Simulation summary

Compound  Space group  System  Functional  Remark  Result
Ti3AlGeSi4  Cmc21  -  r²SCAN  -  density 4.46 g/cm³; energy above competing phases 23 meV/atom; cohesive energy 4.99 eV/atom; states at Fermi level 0.24 per eV per atom
Pd18P23S13  P1, no. 1  -  r²SCAN  -  shear modulus 30 GPa; Young's modulus 77 GPa
BeOs3Y2Si4  P-4m2, no. 115  -  r²SCAN  -  density 8.88 g/cm³; energy above competing phases 76 meV/atom; cohesive energy 6.17 eV/atom; states at Fermi level 0.55 per eV per atom
Ni4ScSb2  P42/mnm, no. 136  -  PBEsol  -  bulk modulus 146 GPa
NbZr2N3  P-3m1, no. 164  -  PBEsol  -  shear modulus 164 GPa; Young's modulus 413 GPa
Cs2Ni(CN)4  I4/mcm  (001) surface, no spin  r²SCAN  -  surface energy 0.10 J/m²
InSb2Se3S3  P2/m, no. 10  -  r²SCAN+rVV10  -  bulk modulus 32 GPa
AuPtSr2C8  P-6m2, no. 187  -  r²SCAN  -  share of the equilibrium shape on its main form of face 66 %; flatness of the equilibrium shape 5.98; elongation of the equilibrium shape 1; sphericity of the equilibrium shape 0.59; formation energy of a 5 nm particle -0.140 eV per atom
K3CuF6  P21/c  -  r²SCAN  -  energy of formation -2.57 eV per atom
Sn3Se2S  Pnma, no. 62  -  r²SCAN+rVV10  -  bulk modulus 31 GPa
SmBO3  Pnma  -  r²SCAN  -  shear modulus 60 GPa; Young's modulus 155 GPa
Li2ZnSiTeSe3  Pmn21  -  r²SCAN+rVV10  -  net moment 0.00 μB per atom
ZnBe2O3  Cmc21  -  HSE06  -  calculated least direct gap 5.76 eV
Ti2Au3LiO6  C2/m, no. 12  -  r²SCAN  -  calculated band gap 0.66 eV
Mg16CuCa7F48  C2/m, no. 12  -  r²SCAN0  the magnetic order is undecided  net moment 0.01 μB per atom
Pd3Ti  P63/mmc, no. 194  neutral V_Pd, in the palladium-rich limit  LDA  -  defect formation energy 2.29 eV
FrLuO2  R-3m  (0001) surface  r²SCAN+rVV10  -  ionization potential 2.22 eV
SiC2N4  I4122, no. 98  -  r²SCAN  -  net moment 0.00 μB per atom
TaTi2B6  R-3m, no. 166  -  r²SCAN  -  volume 8.7 Å³ per atom
Ni2Co2LaCsGe4  P-4m2, no. 115  -  r²SCAN  -  mean surface energy of the equilibrium shape 0.63 J/m²; share of the equilibrium shape on its main form of face 48 %; flatness of the equilibrium shape 2.79; elongation of the equilibrium shape 1; sphericity of the equilibrium shape 0.80; formation energy of a 5 nm particle -0.211 eV per atom
Mo6PuS8  R-3, no. 148  -  r²SCAN  -  largest atomic moment 4.75 μB; magnetisation 0.00 T; size of the spin polarisation at Fermi level 0.00 %; lead of parallel spins over the best other order -96 meV per magnetic atom
wurtzite-derived BeCN2  -  H_i  the study of a defect (r²SCAN, against HSE06's band edges)  -  defect's formation energy in mid-gap, under the growth that favours it 4.07 eV
Ta2ZnO6  P42/mnm, no. 136  -  r²SCANh  -  energy of formation -2.81 eV per atom
SnHfGaBiO8  Imm2, no. 44  -  HSE06  -  calculated least direct gap 2.07 eV
GeMoO4  Cmmm, no. 65  -  r²SCAN+U  -  energy above competing phases 30 meV/atom
RbGaSe3  R-3  -  r²SCAN+rVV10  -  mean surface energy of the equilibrium shape 0.22 J/m²; share of the equilibrium shape on its main form of face 69 %; flatness of the equilibrium shape 1.09; elongation of the equilibrium shape 1; sphericity of the equilibrium shape 0.88; formation energy of a 5 nm particle -0.798 eV per atom
HfSc2Se5  C2/m, no. 12  -  r²SCAN+rVV10  -  density 5.55 g/cm³; energy above competing phases 34 meV/atom; cohesive energy 5.36 eV/atom
Li4Cu2SbAsS8  Cm  -  r²SCAN  -  electronic permittivity by r2SCAN 6.33
Cr4C3N  P-6m2, no. 187  -  r²SCAN  the magnetic order is undecided  largest atomic moment 0.07 μB; magnetisation 0.00 T; size of the spin polarisation at Fermi level 0.00 %; lead of parallel spins over the best other order -0.8 meV per magnetic atom
NiP2  C2/c, no. 15  -  r²SCAN  -  volume 14.6 Å³ per atom
In2W15Ta2Sb  Amm2, no. 38  -  r²SCAN  -  volume 17.7 Å³ per atom
MnCr2C2  Cmcm, no. 63  -  r²SCAN  -  largest atomic moment 2.02 μB; magnetisation 0.00 T; size of the spin polarisation at Fermi level 0.00 %; lead of parallel spins over the best other order -42 meV per magnetic atom